First-principles data

According to PBE, Fe2Si2Tm (I4/mmm) (remark: 4f moments left out) has a maximum atomic magnetic moment μ_max of 0.46 μ_B, a magnetization of 0.00 T, an abs((N_↑ − N_↓)/(N_↑ + N_↓)) at EF of 0.0 % and a min(E_non-FM) − EFM of -2 meV per magnetic atom.

At the r2SCAN+U+rVV10 level, Br6CsMnTi (P312) (remark: the magnetic order is undecided) shows a maximum atomic magnetic moment μ_max of 4.55 μ_B, a magnetization of 0.21 T and a min(E_non-FM) − EFM of 0.0 meV per magnetic atom.

At the PBE level, CaF7Ir (C2/m) shows a maximum atomic magnetic moment μ_max of 0.82 μ_B, a magnetization of 0.00 T and a min(E_non-FM) − EFM of -2 meV per magnetic atom.

At the r2SCAN+U level, LiCu3Fe4O12 (Im-3) shows a maximum atomic magnetic moment μ_max of 3.76 μ_B, a magnetization of 1.09 T, an abs((N_↑ − N_↓)/(N_↑ + N_↓)) at EF of 95 % and a min(E_non-FM) − EFM of 56 meV per magnetic atom.